At the DFT-r2SCAN level, β-USi2 (P6/mmm) shows a B_0 of 104 GPa.
According to DFT-r2SCAN, Ge2 P2 S6 (P2₁/c) has a B_0 of 20 GPa.